| Crystal | Symmetry | Case | Method | Remark | Result |
|---|---|---|---|---|---|
| TiB (titanium monoboride) | Cmcm, orthorhombic | (100) face, film 8.1 angstroms in thickness | rMS-RPBEl | - | average DOS within approximately ±0.2 eV of the Fermi level 0.535 states/eV per atom |
| La3NiSn | P63/mmc | - | v2-sregTM | - | average DOS within approximately ±0.2 eV of the Fermi level 1.098 states/eV per atom |
| Al2PAs | R-3m, rhombohedral | (11-20) face, film 9.0 angstroms in thickness | PBEsol | - | average DOS within approximately ±0.2 eV of the Fermi level 0.156 states/eV per atom |
| CoNi2 | Immm, orthorhombic | - | MS-B86bl | - | average DOS within approximately ±0.2 eV of the Fermi level 0.772 states/eV per atom; mean Fermi velocity ⟨v_F⟩ 3.618 10⁵ m/s; spin polarization near the Fermi level -62.05 %; largest single-site spin moment (m_max) 1.870 Bohr magnetons |
| Zr2CoGe | P2_1/m, monoclinic | (001) face, film 6.9 angstroms in thickness | SOGGA | - | average DOS within approximately ±0.2 eV of the Fermi level 0.977 states/eV per atom |
| Sr2Ag | C2/m, monoclinic | - | PBEsol | - | average DOS within approximately ±0.2 eV of the Fermi level 0.738 states/eV per atom |
| BaMgAg | - | (001) surface slab, ~9 Å thick, indexed on the ordered crystal's axes, outermost Ba replaced by Ca | PBEsol | - | average DOS within approximately ±0.2 eV of the Fermi level 0.668 states/eV per atom |
| CdHg2Te3 | F222, orthorhombic | (110) face, film 7.5 angstroms in thickness | LDA | - | average DOS within approximately ±0.2 eV of the Fermi level 0.203 states/eV per atom |
| Zr3O | P6_322, hexagonal | (11-20) face, film 8.4 angstroms in thickness | PBEsol | - | average DOS within approximately ±0.2 eV of the Fermi level 1.138 states/eV per atom |
| Ti2ZrMoC4 | R3m, rhombohedral | - | LDA | - | average DOS within approximately ±0.2 eV of the Fermi level 0.295 states/eV per atom |
| Nb3In | P4/mmm, tetragonal | (110) face, film 7.2 angstroms in thickness | LDA | - | average DOS within approximately ±0.2 eV of the Fermi level 1.106 states/eV per atom |
| LaNi3Zn2 | Cmcm | (110) surface, 6.1 Å film | PBEsol | - | average DOS within approximately ±0.2 eV of the Fermi level 0.682 states/eV per atom |
| IrZn2Ge | P63/mmc | (0001) surface, 4.1 Å film | rev-vdW-DF2 | - | average DOS within approximately ±0.2 eV of the Fermi level 0.254 states/eV per atom |
| HfPd2Au6 | C2/m, monoclinic | (001) face, film 12.3 angstroms in thickness | TM | - | average DOS within approximately ±0.2 eV of the Fermi level 0.377 states/eV per atom |
| YRuSn2 | Cmcm, orthorhombic | (001) face, film 11.0 angstroms in thickness | r2SCAN | - | average DOS within approximately ±0.2 eV of the Fermi level 0.537 states/eV per atom |
| BaSrGe2 | Pmc2_1, orthorhombic | (010) face, film 18.8 angstroms in thickness | r2SCAN | - | average DOS within approximately ±0.2 eV of the Fermi level 0.538 states/eV per atom |
| Mg4Pd2Ag3 | P-3m1, trigonal | - | PBEsol | - | average DOS within approximately ±0.2 eV of the Fermi level 0.347 states/eV per atom |
| LaO3 | Cmcm, orthorhombic | (001) face, film 10.4 angstroms in thickness | HSE06 | doubtful: the cell's symmetry or starting geometry may have kept it from a lower structure | average DOS within approximately ±0.2 eV of the Fermi level 0.403 states/eV per atom |
| Au4Ag3 | Immm, orthorhombic | (110) face, film 11.7 angstroms in thickness | MS-PBEl | - | average DOS within approximately ±0.2 eV of the Fermi level 0.294 states/eV per atom |
| Y6AuSe5 | C2/m, monoclinic | (010) face, film 6.1 angstroms in thickness | HSE06 | - | average DOS within approximately ±0.2 eV of the Fermi level 0.579 states/eV per atom |
| Ca3Ga2Ge4 | C2/m, monoclinic | - | HSE06 | - | average DOS within approximately ±0.2 eV of the Fermi level 0.072 states/eV per atom |
| TaMo5 | P-3m1, trigonal | (10-10) face, film 15.5 angstroms in thickness | LDA | doubtful | average DOS within approximately ±0.2 eV of the Fermi level 0.705 states/eV per atom |
| MoPt2-type WPt2 | - | (010) face, film 5.9 angstroms in thickness | mTASK | - | average DOS within approximately ±0.2 eV of the Fermi level 0.873 states/eV per atom |
| Y6ZnSe5 | C2/m | (010) surface, 6.1 Å film | r²SCAN+SOC | - | average DOS within approximately ±0.2 eV of the Fermi level 0.529 states/eV per atom |
| Ga3NAsSb | Imm2 | - | LDA | - | average DOS within approximately ±0.2 eV of the Fermi level 0.194 states/eV per atom |
| Ru5Rh | - | (100) film, about 12 Å thick ({10-11} on the underlying hexagonal axes), with Ni for the outermost Ru | HISS | - | average DOS within approximately ±0.2 eV of the Fermi level 0.789 states/eV per atom |
| BaIn3Bi | - | (100) surface slab, about 7 Å thick, with gallium in place of the outermost indium | PBEsol | - | average DOS within approximately ±0.2 eV of the Fermi level 0.502 states/eV per atom |
| Co5CuAl6 | Cmmm, orthorhombic | (010) face, film 6.1 angstroms in thickness | PBEsol | doubtful | average DOS within approximately ±0.2 eV of the Fermi level 0.552 states/eV per atom |
| Hf2Co6B | - | (111) surface slab, ~9 Å thick, indexed on the ordered crystal's axes, outermost Co replaced by Ir | PBEsol | - | average DOS within approximately ±0.2 eV of the Fermi level 0.847 states/eV per atom; spin polarization near the Fermi level 14.35 %; largest single-site spin moment (m_max) 0.411 Bohr magnetons |
| MnCo5 | P4/mmm, tetragonal | (101) face, film 9.5 angstroms in thickness | PBEsol | doubtful | average DOS within approximately ±0.2 eV of the Fermi level 1.321 states/eV per atom; spin polarization near the Fermi level -36.63 %; largest single-site spin moment (m_max) 1.837 Bohr magnetons |
| InSnSb | P3m1 | (11-20) surface, 10.7 Å film | PBEsol | - | average DOS within approximately ±0.2 eV of the Fermi level 0.458 states/eV per atom |
| La2PtPd | R-3m | (11-20) surface, 4.2 Å film | r²SCAN+SOC | - | average DOS within approximately ±0.2 eV of the Fermi level 0.925 states/eV per atom |